First-principles data

Q: What does DFT (PBEsol) give for Pd3PtGe2Si2 [Cm] (remark: doubtful: it includes the strain energy of another functional's geometry)?
A: The energy of mixing from Pd2GeSi and Pt2GeSi in the Cm structure is -8.778 meV/atom.